Relaxed structures from a DFT study of C on La's site in La2O3 (P-3m1)

They can include metastable forms and reference structures, such as a clean host or a free molecule. Learned potentials proposed many of the starting structures, and made any amorphous part.

A periodic cell (CLa47O72, charge +4, net moment 3 μB), relaxed in HSE06:
120
Lattice="0 13.6321 0 11.8057 -6.816 0 0 -6.816 -12.254" pbc="T T T"
O 9.82 -10.228 -12.209
O 11.801 -6.758 -12.219
O 1.984 -3.277 -12.161
O 7.844 -0.053 -12.214
O 11.683 -0.086 -12.159
O 4.12 -6.97 -12.073
La 9.897 -7.948 -10.752
La 5.863 -1.106 -10.752
La 11.788 -11.354 -10.739
La 6.024 -8.003 -10.679
La 3.935 -4.578 -10.71
La 7.839 -4.615 -10.698
La 11.743 -4.512 -10.741
La 9.691 -1.189 -10.7
La 1.965 -0.995 -10.72
La 4.006 2.326 -10.719
La 7.938 2.265 -10.749
La 1.95 5.651 -10.713
O 1.988 1.249 -10.165
O 7.94 -9.089 -10.068
O 1.947 -5.707 -10.11
O 9.809 -5.658 -10.09
O 0.056 -2.273 -10.132
O 3.885 -2.303 -10.131
O 7.777 -2.342 -10.119
O 11.748 -2.219 -10.1
O 9.872 1.093 -10.101
O 5.92 1.152 -10.121
O 3.958 4.579 -10.093
O 5.891 -5.711 -10.047
O 5.963 -7.99 -8.279
O 9.905 -7.92 -8.3
O 3.912 -4.578 -8.28
O 7.848 -4.561 -8.264
O 0.007 -4.536 -8.338
O 11.78 -4.515 -8.327
O 9.736 -1.162 -8.284
O 1.98 -1.062 -8.327
O 5.863 -1.124 -8.337
O 3.977 2.292 -8.297
O 7.913 2.28 -8.304
O 1.947 5.636 -8.285
La 0.027 -2.286 -7.696
La 3.925 -2.304 -7.702
La 5.966 1.137 -7.69
La 1.953 1.208 -7.678
La 3.961 4.583 -7.675
La 1.931 7.903 -7.656
La 5.891 -5.718 -7.61
La 9.826 -5.649 -7.622
La 7.784 -2.295 -7.615
La 11.73 -2.249 -7.642
La 9.867 1.126 -7.641
La 7.959 4.561 -7.617
O 11.773 0.028 -6.219
O 7.891 -6.854 -6.131
O 5.837 -3.363 -6.129
O 9.856 -3.429 -6.103
O 1.955 -3.29 -6.13
O 7.762 0.033 -6.088
O 5.872 3.356 -6.066
O 9.927 3.457 -6.12
O 3.954 6.699 -6.118
O 3.869 0.05 -6.037
O 0.174 0.071 -6.018
O 2.028 3.266 -6.031
La 4.027 2.305 -4.859
La 1.975 -1.191 -4.822
La 9.876 -7.96 -4.596
La 3.944 -4.533 -4.598
La 7.866 -4.545 -4.617
La 5.864 -1.111 -4.582
La 9.808 -1.133 -4.622
La 7.856 2.254 -4.589
La 11.802 2.286 -4.615
La 2.015 5.641 -4.591
La 5.921 5.66 -4.598
La 11.789 -4.526 -4.539
O 9.824 -5.687 -3.987
O 7.843 -2.268 -3.973
O 9.844 1.143 -3.971
O 7.9 4.537 -3.954
O 0.002 4.585 -4.001
O 1.974 7.935 -3.99
O 5.892 7.941 -3.972
O 3.85 -2.265 -3.875
O 0.118 11.396 -3.862
O 5.833 1.202 -3.848
O 3.966 4.409 -3.837
O 2.124 1.1 -3.622
C 2.559 0.741 -2.446
O 7.861 -4.546 -2.179
O 11.683 -4.463 -2.192
O 5.9 -1.142 -2.173
O 9.822 -1.133 -2.179
O 7.89 2.267 -2.15
O 1.978 5.673 -2.173
O 5.915 5.672 -2.163
O 9.855 5.685 -2.181
O 0.008 9.088 -2.181
O 3.94 9.063 -2.153
O 2.209 -0.415 -2.018
O 3.376 1.507 -1.842
La 9.832 -5.64 -1.571
La 11.764 -2.277 -1.575
La 1.961 7.93 -1.553
La 3.993 -2.336 -1.488
La 7.863 -2.278 -1.537
La 5.993 1.108 -1.475
La 9.857 1.134 -1.529
La 11.77 4.492 -1.501
La 3.973 4.606 -1.479
La 7.909 4.553 -1.542
La 5.918 7.936 -1.526
O 5.654 3.243 -0.164
O 1.961 10.504 -0.166
O 9.916 3.46 -0.068
O 3.946 6.714 -0.053
O 5.861 -3.366 -0.023
O 7.801 0.027 -0.012

A periodic cell (CLa47O72, charge +3, net moment 2 μB), relaxed in HSE06:
120
Lattice="0 13.6321 0 11.8057 -6.816 0 0 -6.816 -12.254" pbc="T T T"
O 9.814 -10.238 -12.196
O 11.795 -6.77 -12.21
O 1.963 -3.287 -12.18
O 7.809 -0.042 -12.226
O 4.103 -6.968 -12.087
O 11.536 -0.207 -12.102
La 11.765 -11.449 -10.788
La 9.914 -7.979 -10.753
La 1.853 5.678 -10.76
La 6.02 -7.984 -10.681
La 3.936 -4.573 -10.711
La 7.864 -4.594 -10.693
La 11.74 -4.541 -10.723
La 5.893 -1.095 -10.745
La 9.795 -1.15 -10.711
La 1.979 -1.015 -10.728
La 7.925 2.273 -10.736
La 3.993 2.355 -10.724
O 0.076 -2.314 -10.162
O 1.998 1.233 -10.169
O 7.934 -9.082 -10.059
O 1.955 -5.697 -10.118
O 9.81 -5.686 -10.078
O 3.909 -2.302 -10.127
O 7.773 -2.345 -10.105
O 5.905 1.168 -10.112
O 3.937 4.611 -10.119
O 5.899 -5.691 -10.05
O 11.764 -2.309 -10.014
O 9.816 1.128 -10.032
O 5.954 -7.975 -8.28
O 9.92 -7.949 -8.304
O 0.006 -4.564 -8.35
O 3.917 -4.571 -8.284
O 7.866 -4.561 -8.257
O 11.785 -4.563 -8.298
O 1.988 -1.077 -8.342
O 5.875 -1.109 -8.324
O 3.969 2.318 -8.311
O 7.889 2.296 -8.267
O 1.927 5.659 -8.29
O 9.774 -1.155 -8.218
La 0.044 -2.319 -7.72
La 3.941 -2.301 -7.701
La 1.965 1.189 -7.677
La 5.947 1.152 -7.685
La 3.935 4.607 -7.702
La 1.928 7.909 -7.657
La 5.899 -5.699 -7.612
La 9.831 -5.679 -7.614
La 7.803 -2.288 -7.636
La 11.753 -2.282 -7.619
La 9.863 1.139 -7.619
La 7.95 4.57 -7.617
O 0.012 6.876 -6.163
O 7.903 -6.86 -6.146
O 9.875 -3.465 -6.069
O 5.836 -3.363 -6.147
O 1.949 -3.284 -6.133
O 7.759 0.044 -6.06
O 3.87 0.072 -6.06
O 2.034 3.288 -6.057
O 5.854 3.372 -6.063
O 9.946 3.451 -6.109
O 3.95 6.72 -6.115
O 0.194 0.053 -6.024
La 4.024 2.331 -4.862
La 1.973 -1.187 -4.811
La 9.882 -7.981 -4.599
La 7.906 -4.554 -4.599
La 3.965 -4.529 -4.594
La 5.882 -1.108 -4.588
La 9.818 -1.12 -4.621
La 7.855 2.251 -4.588
La 2.005 5.677 -4.592
La 5.917 5.661 -4.606
La 0.007 9.119 -4.586
La 11.779 -4.517 -4.546
O 9.85 -5.719 -3.987
O 7.856 -2.273 -3.975
O 9.848 1.152 -3.963
O 7.884 4.528 -3.969
O 0.007 4.603 -4.012
O 5.914 7.945 -3.977
O 1.991 7.963 -3.967
O 3.872 -2.266 -3.891
O 5.829 1.207 -3.852
O 0.131 -2.209 -3.839
O 3.959 4.428 -3.84
O 2.122 1.13 -3.642
C 2.583 0.753 -2.48
O 7.898 -4.559 -2.171
O 11.672 -4.429 -2.22
O 5.915 -1.144 -2.182
O 9.825 -1.125 -2.179
O 7.891 2.266 -2.153
O 1.973 5.696 -2.171
O 5.914 5.676 -2.177
O 9.818 5.655 -2.211
O 0.012 9.104 -2.157
O 2.272 -0.422 -2.085
O 3.962 9.071 -2.147
O 3.387 1.526 -1.867
La 11.771 -2.269 -1.577
La 9.906 -5.694 -1.532
La 4.004 -2.328 -1.491
La 7.879 -2.291 -1.537
La 6.001 1.106 -1.474
La 9.87 1.15 -1.521
La 7.894 4.55 -1.537
La 3.973 4.627 -1.479
La 5.951 7.936 -1.522
La 1.967 7.962 -1.543
La 11.756 4.577 -1.443
O 5.656 3.25 -0.187
O 1.977 10.506 -0.166
O 3.952 6.703 -0.064
O 5.875 -3.355 -0.022
O 7.792 0.026 -0.018
O 9.906 3.438 -0.047

A periodic cell (CLa47O72, charge +3, net moment 2 μB), relaxed in HSE06:
120
Lattice="0 13.6321 0 11.8057 -6.816 0 0 -6.816 -12.254" pbc="T T T"
O 4.268 -6.986 -12.154
O 1.948 -3.287 -12.2
O 11.449 -0.13 -12.174
La 11.768 -11.469 -10.783
La 9.909 -7.943 -10.758
La 5.86 -1.157 -10.772
La 1.993 5.711 -10.803
La 5.949 -7.973 -10.702
La 3.975 -4.631 -10.732
La 7.849 -4.612 -10.744
La 11.754 -4.475 -10.747
La 9.803 -1.145 -10.724
La 1.992 -1.038 -10.733
La 7.865 2.222 -10.709
La 4.002 2.309 -10.727
O 1.965 1.231 -10.256
O 7.795 -2.354 -10.186
O 0.06 -2.33 -10.164
O 7.996 -9.144 -10.135
O 1.97 -5.666 -10.15
O 9.841 -5.671 -10.132
O 3.899 -2.32 -10.128
O 5.9 1.115 -10.121
O 0.02 4.546 -10.084
O 3.934 4.518 -10.072
O 5.931 -5.694 -10.003
O 9.792 1.145 -10.021
O 9.915 -7.934 -8.351
O 5.925 -1.175 -8.401
O 1.983 5.744 -8.389
O 0 -4.599 -8.321
O 3.945 -4.592 -8.274
O 7.867 -4.551 -8.297
O 1.98 -1.062 -8.332
O 0 2.281 -8.301
O 3.931 2.25 -8.283
O 7.858 2.277 -8.255
O 5.976 -7.989 -8.221
O 9.781 -1.146 -8.248
La 9.802 -5.659 -7.687
La 0.035 -2.354 -7.736
La 3.968 -2.287 -7.689
La 7.832 -2.297 -7.671
La 1.958 1.177 -7.693
La 7.974 4.545 -7.661
La 0.042 4.609 -7.682
La 3.907 4.576 -7.666
La 1.971 7.938 -7.663
La 5.906 -5.703 -7.603
La 5.905 1.071 -7.646
La 9.832 1.134 -7.616
O 11.729 -6.865 -6.194
O 4.199 -0.163 -6.164
O 9.942 3.501 -6.164
O 1.972 3.723 -6.19
O 8.019 -6.811 -6.109
O 9.89 -3.498 -6.092
O 5.861 -3.378 -6.109
O 1.953 -3.288 -6.148
O 7.761 0.01 -6.052
O 3.925 6.736 -6.077
O 0.016 6.775 -6.113
O 5.759 3.274 -6.007
O 1.763 1.04 -5.234
La 11.717 -4.443 -4.765
La 2.009 -1.229 -4.761
La 3.907 2.25 -4.807
La 9.81 -7.981 -4.599
La 7.914 -4.585 -4.58
La 3.965 -4.538 -4.562
La 5.893 -1.156 -4.612
La 9.827 -1.115 -4.606
La 7.745 2.215 -4.563
La 11.789 2.315 -4.578
La 5.85 5.617 -4.605
La 1.968 5.682 -4.619
O 7.92 -2.315 -3.966
O 9.811 1.165 -3.978
O 7.835 4.499 -3.987
O 5.912 7.912 -3.972
O 1.97 8.004 -3.959
O 9.951 -5.648 -3.877
O 11.77 -2.32 -3.867
O 0.096 -2.209 -3.872
O 3.932 4.402 -3.868
O 3.844 -2.255 -3.823
O 5.722 1.182 -3.826
O 1.895 -0.074 -2.345
C 1.891 1.21 -2.291
O 0.772 1.867 -2.263
O 3.006 1.869 -2.318
O 7.887 -4.581 -2.162
O 5.978 -1.195 -2.206
O 9.834 -1.111 -2.168
O 11.796 2.298 -2.152
O 5.882 5.643 -2.171
O 9.76 5.626 -2.237
O 1.972 5.719 -2.174
O 7.823 2.239 -2.146
O 3.965 9.073 -2.127
La 7.9 -2.311 -1.55
La 1.965 7.982 -1.552
La 9.86 -5.77 -1.474
La 11.791 -2.185 -1.502
La 9.822 1.164 -1.534
La 7.854 4.506 -1.545
La 3.924 4.578 -1.514
La 11.742 4.606 -1.469
La 5.931 7.925 -1.526
La 4.036 -2.26 -1.432
La 5.863 1.024 -1.447
O 10.103 -3.562 -0.216
O 5.611 3.223 -0.176
O 1.966 10.594 -0.225
O 11.789 -0.1 -0.063
O 9.912 3.44 -0.066
O 7.806 0.029 -0.005
O 3.944 6.683 -0.042
O 7.919 6.831 -0.044
O 5.856 10.237 -0.019

A periodic cell (CLa47O72, charge +2, net moment 1 μB), relaxed in HSE06:
120
Lattice="0 13.6321 0 11.8057 -6.816 0 0 -6.816 -12.254" pbc="T T T"
O 4.255 -6.987 -12.198
O 1.969 -3.005 -12.222
O 11.489 -0.171 -12.199
La 9.873 -7.967 -10.775
La 0.012 -4.563 -10.766
La 3.926 -4.563 -10.766
La 5.871 -1.15 -10.775
La 1.969 5.694 -10.777
La 5.929 -7.954 -10.747
La 7.855 -4.611 -10.73
La 11.747 -4.504 -10.744
La 1.969 -1.123 -10.746
La 9.815 -1.138 -10.747
La 7.889 2.205 -10.73
La 3.997 2.312 -10.744
O 7.941 -9.169 -10.197
O 7.803 -2.353 -10.197
O 1.969 1.261 -10.248
O 11.786 -9.106 -10.073
O 1.969 -5.687 -10.123
O 9.836 -5.701 -10.138
O 3.958 -2.29 -10.073
O 5.907 1.115 -10.138
O 0.008 4.538 -10.059
O 3.93 4.538 -10.059
O 5.895 -5.653 -10.037
O 9.848 1.163 -10.037
O 9.787 -7.98 -8.395
O 5.957 -1.164 -8.395
O 5.966 -7.96 -8.28
O 0.022 -4.572 -8.265
O 3.916 -4.572 -8.265
O 7.865 -4.559 -8.297
O 11.786 -4.555 -8.292
O 9.777 -1.144 -8.28
O 3.958 2.261 -8.292
O 7.879 2.257 -8.297
O 1.969 5.669 -8.292
O 1.969 -1.081 -8.25
La 11.767 -9.085 -7.676
La 9.814 -5.749 -7.661
La 3.976 -2.269 -7.676
La 7.841 -2.309 -7.668
La 11.758 -2.233 -7.696
La 5.929 1.067 -7.661
La 1.969 1.177 -7.734
La 7.903 4.507 -7.668
La 3.986 4.583 -7.696
La 1.969 7.92 -7.652
La 5.888 -5.678 -7.627
La 9.855 1.138 -7.627
O 11.516 -6.968 -6.174
O 4.228 -0.151 -6.174
O 1.969 3.514 -6.212
O 7.945 -6.796 -6.07
O 9.893 -3.465 -6.097
O 5.874 -3.362 -6.111
O 1.969 -3.253 -6.061
O 7.799 0.02 -6.07
O 5.851 3.351 -6.097
O 9.87 3.454 -6.111
O 0.009 6.728 -6.12
O 3.929 6.728 -6.12
O 1.969 1.379 -5.27
La 11.686 -4.522 -4.778
La 1.969 -1.096 -4.848
La 4.058 2.294 -4.778
La 9.831 -7.949 -4.62
La 7.884 -4.576 -4.567
La 3.924 -4.448 -4.574
La 5.913 -1.133 -4.62
La 9.874 -1.14 -4.578
La 7.859 2.24 -4.567
La 1.969 5.731 -4.609
La 5.87 5.676 -4.578
La 0.014 9.184 -4.574
O 7.927 -2.31 -3.96
O 9.869 1.149 -3.956
O 7.817 4.506 -3.96
O 1.969 8.01 -3.995
O 5.875 7.965 -3.956
O 0.137 -2.171 -3.872
O 3.8 -2.171 -3.872
O 0.014 4.449 -3.907
O 3.924 4.448 -3.907
O 9.911 -5.63 -3.836
O 5.833 1.186 -3.836
O 1.969 -0.043 -2.452
C 1.969 1.243 -2.359
O 0.849 1.889 -2.343
O 3.09 1.889 -2.343
O 1.969 5.78 -2.26
O 5.98 -1.184 -2.222
O 9.763 5.632 -2.222
O 0.013 9.131 -2.16
O 3.925 9.131 -2.16
O 7.865 -4.571 -2.132
O 9.866 -1.143 -2.15
O 7.879 2.245 -2.132
O 5.877 5.673 -2.15
La 7.903 -2.298 -1.556
La 7.84 4.518 -1.556
La 3.996 -2.193 -1.47
La 9.87 1.139 -1.527
La 0.098 4.557 -1.482
La 3.84 4.557 -1.482
La 11.747 4.623 -1.47
La 1.969 7.988 -1.539
La 5.873 7.955 -1.527
La 9.84 -5.775 -1.447
La 5.904 1.041 -1.447
O 10.145 -3.585 -0.19
O 5.599 3.231 -0.19
O 1.969 10.636 -0.207
O 0.011 6.736 -0.069
O 3.927 6.736 -0.069
O 7.784 0.029 -0.023
O 9.95 3.437 -0.04
O 7.959 6.845 -0.023
O 5.794 10.253 -0.04

A periodic cell (CLa47O72, net moment 1 μB), relaxed in HSE06:
120
Lattice="0 13.6321 0 11.8057 -6.816 0 0 -6.816 -12.254" pbc="T T T"
O 4.247 -6.986 -12.193
O 1.96 -2.976 -12.221
O 11.494 -0.175 -12.204
La 9.858 -7.946 -10.772
La 3.94 -4.579 -10.782
La 0.009 -4.524 -10.761
La 1.966 5.732 -10.823
La 5.902 -7.966 -10.737
La 7.845 -4.608 -10.739
La 11.736 -4.492 -10.727
La 2.023 -1.096 -10.688
La 5.83 -1.102 -10.736
La 9.825 -1.133 -10.738
La 3.991 2.244 -10.678
La 7.937 2.225 -10.748
O 1.911 1.298 -10.264
O 7.922 -9.152 -10.202
O 1.959 -5.628 -10.169
O 7.811 -2.35 -10.241
O 5.997 1.175 -10.156
O 11.776 -9.074 -10.071
O 9.831 -5.687 -10.129
O 3.972 -2.364 -10.094
O 0.029 4.538 -10.075
O 3.898 4.522 -10.09
O 5.905 -5.664 -10.042
O 9.863 1.157 -10.034
O 9.744 -7.97 -8.406
O 6.045 -1.198 -8.389
O 1.961 5.8 -8.408
O 11.799 -11.376 -8.278
O 5.942 -7.943 -8.277
O 3.937 -4.564 -8.274
O 7.869 -4.563 -8.309
O 9.808 -1.142 -8.277
O 7.888 2.261 -8.293
O 1.897 -1.142 -8.171
O 0.019 2.253 -8.246
O 3.96 2.356 -8.209
La 11.709 -9.08 -7.666
La 9.832 -5.74 -7.65
La 7.895 -2.322 -7.659
La 4 -2.213 -7.709
La 5.895 1.048 -7.696
La 2.037 1.133 -7.708
La 7.858 4.504 -7.664
La 0.061 4.595 -7.678
La 3.881 4.641 -7.681
La 1.968 8.002 -7.662
La 5.895 -5.667 -7.625
La 9.838 1.126 -7.621
O 11.439 -6.99 -6.198
O 4.263 -0.168 -6.227
O 1.968 3.803 -6.227
O 7.941 -6.791 -6.055
O 9.882 -3.468 -6.091
O 1.953 -3.373 -6.062
O 5.907 -3.371 -6.108
O 7.811 0.007 -6.066
O 9.83 3.457 -6.11
O 0.009 6.758 -6.087
O 3.925 6.781 -6.087
O 5.891 3.392 -6.049
O 1.976 1.139 -5.177
La 11.794 -4.535 -4.822
La 1.968 -1.163 -4.838
La 3.966 2.299 -4.832
La 9.82 -7.944 -4.62
La 7.92 -4.576 -4.569
La 3.929 -4.493 -4.587
La 9.88 -1.158 -4.572
La 5.916 -1.137 -4.64
La 7.816 2.251 -4.582
La 1.963 5.694 -4.627
La 5.865 5.655 -4.563
La 0.01 9.142 -4.58
O 7.925 -2.306 -3.956
O 9.841 1.139 -3.958
O 1.966 8.016 -3.958
O 9.963 -5.612 -3.853
O 0.105 -2.2 -3.882
O 3.829 -2.207 -3.886
O 5.783 1.199 -3.874
O 0.005 4.421 -3.866
O 3.931 4.423 -3.864
O 7.813 4.515 -3.931
O 5.902 7.957 -3.943
O 1.979 -0.148 -2.371
O 0.862 1.791 -2.358
O 3.1 1.79 -2.355
C 1.98 1.143 -2.345
O 5.975 -1.171 -2.239
O 11.8 2.303 -2.167
O 9.759 5.646 -2.222
O 1.968 5.781 -2.235
O 3.938 9.112 -2.158
O 7.895 -4.564 -2.142
O 9.853 -1.138 -2.148
O 7.847 2.247 -2.141
O 5.88 5.681 -2.123
La 7.887 -2.289 -1.553
La 9.878 -5.766 -1.468
La 4.003 -2.224 -1.472
La 5.864 1.052 -1.486
La 9.846 1.143 -1.535
La 7.842 4.525 -1.533
La 0.099 4.599 -1.454
La 3.836 4.571 -1.462
La 11.745 4.611 -1.483
La 1.962 7.995 -1.535
La 5.9 7.969 -1.521
O 1.949 10.639 -0.268
O 10.132 -3.574 -0.166
O 5.581 3.199 -0.224
O 5.822 -3.363 -0.095
O 11.788 -0.064 -0.089
O 9.93 3.436 -0.067
O 7.794 0.031 -0.029
O 3.931 6.749 -0.047
O 7.994 6.873 -0.046

A periodic cell (CLa47O72, charge +1), relaxed in HSE06:
120
Lattice="0 13.6321 0 11.8057 -6.816 0 0 -6.816 -12.254" pbc="T T T"
O 4.246 -6.99 -12.189
O 1.967 -2.985 -12.22
O 11.494 -0.174 -12.189
La 11.804 -11.351 -10.764
La 9.854 -7.953 -10.771
La 3.936 -4.535 -10.764
La 5.887 -1.137 -10.771
La 1.968 5.747 -10.818
La 5.908 -7.956 -10.73
La 7.856 -4.616 -10.733
La 11.763 -4.5 -10.725
La 1.967 -1.107 -10.725
La 9.832 -1.14 -10.73
La 7.885 2.2 -10.733
La 3.978 2.316 -10.725
O 7.924 -9.172 -10.205
O 1.967 -5.616 -10.164
O 7.817 -2.356 -10.205
O 1.967 1.257 -10.212
O 11.78 -9.08 -10.067
O 9.845 -5.689 -10.132
O 3.96 -2.264 -10.067
O 5.896 1.127 -10.132
O 0.034 4.534 -10.072
O 3.901 4.534 -10.072
O 5.898 -5.655 -10.041
O 9.842 1.161 -10.041
O 9.759 -7.976 -8.407
O 5.982 -1.16 -8.406
O 1.968 5.795 -8.405
O 11.804 -11.369 -8.282
O 5.947 -7.955 -8.271
O 3.937 -4.554 -8.282
O 7.861 -4.561 -8.303
O 11.801 -4.55 -8.261
O 9.793 -1.139 -8.271
O 3.939 2.266 -8.26
O 7.879 2.255 -8.303
O 1.967 -1.066 -8.222
La 11.748 -9.065 -7.669
La 9.818 -5.74 -7.651
La 7.864 -2.311 -7.666
La 3.993 -2.249 -7.668
La 5.922 1.076 -7.651
La 1.967 1.187 -7.66
La 7.877 4.505 -7.666
La 0.051 4.607 -7.678
La 3.884 4.607 -7.677
La 1.967 7.992 -7.665
La 5.892 -5.681 -7.626
La 9.849 1.135 -7.626
O 1.967 3.764 -6.264
O 11.468 -6.978 -6.214
O 4.272 -0.162 -6.214
O 7.951 -6.797 -6.063
O 9.867 -3.476 -6.075
O 5.885 -3.355 -6.119
O 1.968 -3.324 -6.1
O 7.789 0.019 -6.063
O 5.874 3.34 -6.075
O 9.855 3.462 -6.119
O 0.007 6.76 -6.104
O 3.928 6.76 -6.104
O 1.967 1.145 -5.136
La 11.778 -4.534 -4.8
La 1.968 -1.151 -4.811
La 3.963 2.282 -4.8
La 9.826 -7.95 -4.621
La 7.925 -4.577 -4.566
La 3.935 -4.488 -4.581
La 9.875 -1.161 -4.575
La 5.915 -1.134 -4.621
La 7.816 2.239 -4.566
La 1.967 5.693 -4.642
La 5.865 5.655 -4.575
La 0 9.145 -4.581
O 9.842 1.138 -3.956
O 1.967 8.018 -3.983
O 5.898 7.954 -3.956
O 7.924 -2.309 -3.946
O 0.105 -2.2 -3.873
O 3.83 -2.2 -3.873
O 0.005 4.425 -3.88
O 3.929 4.425 -3.88
O 7.817 4.507 -3.946
O 9.958 -5.621 -3.841
O 5.783 1.195 -3.841
O 1.967 -0.139 -2.343
C 1.967 1.152 -2.32
O 0.848 1.8 -2.333
O 3.087 1.8 -2.333
O 1.967 5.775 -2.252
O 5.98 -1.176 -2.213
O 11.803 2.3 -2.167
O 9.761 5.64 -2.213
O 3.938 9.116 -2.166
O 7.889 -4.574 -2.128
O 9.86 -1.141 -2.143
O 7.851 2.242 -2.128
O 5.88 5.675 -2.143
La 1.967 7.987 -1.552
La 9.874 -5.77 -1.459
La 7.9 -2.297 -1.546
La 3.998 -2.212 -1.47
La 5.866 1.046 -1.459
La 9.853 1.141 -1.528
La 7.84 4.519 -1.546
La 0.099 4.577 -1.472
La 3.836 4.577 -1.472
La 11.742 4.604 -1.47
La 5.887 7.957 -1.528
O 10.142 -3.577 -0.185
O 5.599 3.239 -0.184
O 1.967 10.601 -0.225
O 9.947 3.432 -0.054
O 0.011 6.743 -0.067
O 3.924 6.742 -0.067
O 5.794 10.248 -0.054
O 7.797 0.029 -0.009
O 7.943 6.845 -0.009

A periodic cell (CLa47O72, charge -1), relaxed in HSE06:
120
Lattice="0 13.6321 0 11.8057 -6.816 0 0 -6.816 -12.254" pbc="T T T"
O 4.2 -6.992 -12.166
O 7.922 -6.879 -12.15
O 1.957 -3.018 -12.225
O 11.486 -0.154 -12.199
O 3.949 0.125 -12.197
O 7.904 0.077 -12.216
La 9.82 -7.943 -10.759
La 7.842 -4.622 -10.761
La 0.002 -4.525 -10.769
La 3.947 -4.534 -10.787
La 1.983 -1.091 -10.762
La 5.883 -1.139 -10.8
La 1.987 5.749 -10.828
La 5.912 -7.948 -10.741
La 11.762 -4.512 -10.714
La 9.819 -1.14 -10.75
La 7.875 2.191 -10.688
La 3.99 2.277 -10.698
O 1.967 -5.616 -10.177
O 7.831 -2.35 -10.209
O 1.964 1.271 -10.169
O 7.91 -9.189 -10.137
O 11.787 -9.074 -10.086
O 9.852 -5.685 -10.109
O 3.948 -2.251 -10.103
O 5.914 1.124 -10.052
O 0.034 4.532 -10.104
O 3.903 4.536 -10.051
O 5.898 -5.679 -10.045
O 9.838 1.166 -10.035
O 9.764 -7.97 -8.388
O 5.975 -1.182 -8.418
O 1.961 5.799 -8.418
O 7.856 -4.565 -8.32
O 11.804 -4.551 -8.265
O 0.001 -4.546 -8.3
O 3.939 -4.547 -8.342
O 1.964 -1.051 -8.27
O 9.798 -1.141 -8.323
O 5.939 -7.963 -8.244
O 7.876 2.245 -8.232
O 3.96 2.268 -8.218
La 11.764 -9.059 -7.684
La 7.878 -2.304 -7.689
La 3.964 -2.249 -7.702
La 0.04 4.598 -7.704
La 3.861 4.617 -7.664
La 1.986 8.001 -7.686
La 5.879 -5.678 -7.623
La 9.816 -5.726 -7.649
La 5.921 1.028 -7.611
La 9.86 1.118 -7.612
La 1.982 1.193 -7.618
La 7.882 4.513 -7.639
O 4.208 -0.271 -6.27
O 1.871 3.768 -6.313
O 11.543 -6.941 -6.21
O 3.864 6.875 -6.194
O 8.007 -6.767 -6.075
O 9.871 -3.471 -6.099
O 5.87 -3.429 -6.119
O 1.968 -3.302 -6.14
O 7.851 -0.118 -6.144
O 11.753 -0.041 -6.129
O 9.936 3.496 -6.122
O 5.901 3.378 -6.021
O 2.023 1.181 -5.059
La 1.999 -1.117 -4.812
La 0.012 2.295 -4.804
La 4.069 2.352 -4.705
La 1.888 5.738 -4.657
La 9.867 -7.928 -4.599
La 7.923 -4.613 -4.565
La 3.936 -4.517 -4.599
La 5.91 -1.234 -4.637
La 9.843 -1.157 -4.587
La 11.775 2.36 -4.583
La 7.748 2.271 -4.514
La 5.866 5.57 -4.52
O 5.844 0.975 -4.019
O 9.83 1.144 -3.97
O 3.777 4.588 -4.042
O 7.917 4.553 -3.973
O 5.897 7.931 -3.962
O 1.942 8.041 -3.991
O 11.795 -2.389 -3.872
O 7.925 -2.342 -3.94
O 3.818 -2.217 -3.865
O 9.982 -5.61 -3.827
O 0.124 -2.179 -3.848
O 1.989 -0.123 -2.324
C 1.981 1.162 -2.293
O 0.874 1.817 -2.321
O 3.11 1.811 -2.277
O 5.975 -1.177 -2.197
O 9.862 -1.152 -2.152
O 11.802 2.305 -2.169
O 9.731 5.633 -2.172
O 1.976 5.779 -2.232
O 3.933 9.126 -2.187
O 7.884 -4.574 -2.13
O 7.868 2.138 -2.092
O 5.815 5.732 -2.091
La 5.761 1.151 -1.601
La 3.879 4.426 -1.612
La 7.722 4.437 -1.583
La 1.978 7.992 -1.555
La 7.899 -2.288 -1.539
La 3.998 -2.209 -1.467
La 9.874 1.117 -1.522
La 0.111 4.579 -1.467
La 11.708 4.592 -1.452
La 5.871 7.981 -1.514
La 9.842 -5.779 -1.445
O 10.132 -3.575 -0.186
O 1.967 10.613 -0.242
O 5.702 3.273 -0.065
O 0.027 6.76 -0.075
O 9.947 3.384 -0.042
O 5.8 10.248 -0.042
